1. amorphous Ga-Zn oxide (Ga:Zn = 1:2), 11 non-hydroxyl O atoms (those within 4 Å of the defect) at interstitial H (charge +1; as a hydroxyl; nearest metals Zn at 2.3 Å, Zn at 2.4 Å, Ga at 2.5 Å, Zn at 2.5 Å and Zn at 2.5 Å): DFT (r2SCAN) (remark: not checked against measurements; a learned potential made the glass; without the cell's charged background, about 0.2 eV higher per unit of positive charge) mean initial-state O 1s core-level shift (CLS) in binding energy vs. the same atoms without the defect 0.18 eV